AgCu$_{3}$S$_{4}$Ti (space group P-43m, no. 215)
functional: DD-r²SCANH with spin-orbit coupling
excess of the least direct gap over the band gap by DD-r2SCANH: 0.11 eV

CaCdO$_{6}$Si$_{2}$ (space group C2/c, no. 15)
functional: DD-r²SCANH with spin-orbit coupling
excess of the least direct gap over the band gap by DD-r2SCANH: 0.27 eV

BiO$_{6}$Pb$_{2}$Sb (space group R3, no. 146)
functional: DD-r²SCANH with spin-orbit coupling
excess of the least direct gap over the band gap by DD-r2SCANH: 0.50 eV

Ge$_{2}$KN$_{3}$ (space group Cmc2$_{1}$, no. 36)
functional: DD-r²SCANH with spin-orbit coupling
excess of the least direct gap over the band gap by DD-r2SCANH: 0.00 eV

O$_{4}$TaTl (space group Pnc2, no. 30)
functional: DD-r²SCANH with spin-orbit coupling
excess of the least direct gap over the band gap by DD-r2SCANH: 0.06 eV

strontium orthoplumbate (space group Pbam, no. 55)
functional: DD-r²SCANH with spin-orbit coupling
excess of the least direct gap over the band gap by DD-r2SCANH: 0.21 eV

wurtzite BeO (space group P63mc)
functional: DD-r²SCANH
excess of the least direct gap over the band gap by DD-r2SCANH: 0.00 eV

BeO$_{8}$SiV$_{2}$ (space group C2, no. 5)
functional: DD-r²SCANH
excess of the least direct gap over the band gap by DD-r2SCANH: 0.07 eV